First-principles data

At the r²SCAN+rVV10 level, LaBN2 (100) (P2_1) shows a valence band maximum below the vacuum level of 5.05 eV.
According to DFT-r2SCAN, monoclinic calcium gallate (100) has a valence band maximum below the vacuum level of 6.05 eV.